Computed values

DFT-LDA predicts that the (001) rock-salt InN surface (7.1 Å film) (remark: doubtful: it includes the strain energy of another functional's geometry) has a surface formation energy of 1.13 J/m^2.
PET-OMat-S (machine-learned potential) predicts that the (010) WMn surface (space group Cmmm, No. 65) (12.8 Å film) has a surface formation energy of 2.81 J/m^2.
DFT (PBEsol) predicts that the (112̄0) RuPdSi₄ surface (space group R3̄m, No. 166) (6.0 Å film) has a surface formation energy of 1.38 J/m^2.
revPBE predicts that the (0001) Ag surface (space group R3̄m, No. 166) (4.7 Å film) (remark: doubtful: it includes the strain energy of another functional's geometry) has a surface formation energy of 0.56 J/m^2. In experiments on Ag (Fm-3m), the mean surface energy is 1.13 J/m².
PET-OMat-S (machine-learned potential) predicts that the (001) MnFe₂ surface (space group Fmmm, No. 69) (11.9 Å film) has a surface formation energy of 2.49 J/m^2.
PET-OMat-S (machine-learned potential) gives the (101) CoNiSi₄ surface (space group P4/mmm, No. 123) (9.2 Å film) a surface formation energy of 1.31 J/m^2.
DFT (PBE) gives the (110) surface of Heusler LuCu2In (space group Fm-3m) (9.3 Å film) a surface formation energy of 1.20 J/m^2.
non-SCC DFTB+LJ (tight binding) gives the (101̄0) w-BN surface (space group P6₃mc, No. 186) (13.3 Å film) a surface formation energy of 1.16 J/m^2.